DFT results

crystal	symmetry	case	theory	remark	result
Sc-doped polar orthorhombic Hf0.75Zr0.25O2 (Pca2₁) with Sc on 12.5% of cation sites and charge-compensating vacancies on 3.12% of O sites	-	fully relaxed, one Hf21Zr7Sc4O62 SQS, uniform shift-across (SA) switching path through Pbcm, O passing through the cation planes	LDA	not checked against measurements	switching barrier 186.1 meV per formula unit; energy of the reversed state relative to the start, with the dopants left in place 17.0 meV per formula unit; spontaneous polarization (half the charge switched along c) 75.8 μC/cm²
polar o-phase (Pca21) Hf0.5Zr0.5O2 (101) film with 8 layers of metal ions and vacuum on both sides	-	polar c axis, alternate Hf and Zr layers, under +1.5% biaxial strain, OH⁻/H⁺ capping, 1 of each per 38 Å² cell, OH⁻ on the positive face and H⁺ on the negative face	r²SCAN+rVV10	not checked against measurements	mean bond length of O bound to 2 cations (at the polarization's positive face) 1.98 Å; mean Bader charge of O bound to 2 cations (at the polarization's positive face) -1.23 e; mean bond length of O bound to 3 cations (at the polarization's positive face) 2.12 Å; mean Bader charge of O bound to 3 cations (at the polarization's positive face) -1.30 e; mean bond length of OH bound to 1 cation (at the polarization's positive face) 1.94 Å; mean Bader charge of OH bound to 1 cation (at the polarization's positive face) -0.63 e
the transition state of the gas-phase protolysis Ir(OH)3F3 + H2O → Ir(OH)4F2 + HF	-	quartet path	ωB97X-D3(BJ)	-	H-F distance (forming bond) 0.99 Å; H-F Mayer bond order (forming bond) 0.76
non-crystalline Ga2O3	-	O atom (bonded to 3 Ga; 2.84 Å from the defect) at an O vacancy with one H 2.4 Å away (charge -1; as H on metal; the missing O was bonded to 4 Ga; the metals nearest to the vacant site are Ga at 1.2 Å, Ga at 1.5 Å, Ga at 3.2 Å, Ga at 3.4 Å and Ga at 3.4 Å)	HSE06 on r²SCAN geometries	such values missed their lab check; a learned potential made the glass; metals trap two of the electrons	quadrupole coupling C_Q of ¹⁷O 5.79 MHz
α-In2Se3-type monolayer Al2S2Se (S-Al-S-Al-Se, bottom to top)	-	polar form = fourfold metal below, uniform switching path, fixed lattice constants	r²SCAN	not checked against measurements	switching barrier (from the polar form) 241.48 meV per 5-atom cell; switching barrier (back from the reversed form) 184.17 meV per 5-atom cell
monoclinic HfO2	P21/c, #14	N_O–Zr_Hf complex, charge +2, spin 1/2, on the O site with 3 Hf at a mean 2.08 Å, about C1 symmetry, nucleus: O with 3 Hf at 2.05 to 2.11 Å, 2.69 Å from the atom with the most spin	HSE06	-	net p spin on the atom (in its PAW sphere) 0.024 electrons
hydroxylated α-cristobalite SiO2(101) (single silanols, 4.9 OH/nm²)	-	band of the antisymmetric N-C stretch of CH3 bonded to N (mixed with the rock of CH3 bonded to N; 3 modes per cell) at the reacting site after the step O-H* + Mo(NMe2)4 → O-Mo(NMe2)3* + HNMe2, simulation cell of 1.6 nm²	rev-vdW-DF2	such values missed their lab check in r2SCAN+rVV10; the product may have lower forms	harmonic wavenumber (intensity-weighted mean) 1135 cm-1
gas-phase reaction GeH3OH + H2O → GeH2(OH)2 + H2	-	-	r²SCAN-D4//ωB97X-D3(BJ)	-	reaction enthalpy at 298 K -39.9 kJ/mol